DFT results

compound & space group & theory & formation energy [eV/atom] \\
\hline
orthorhombic Fe$_{2}$Co$_{2}$B & Pmmn, no. 59 & r2SCAN & -0.22 \\
cubic Cu$_{2}$As & Fm-3m, no. 225 & r2SCAN+rVV10 & 0.02 \\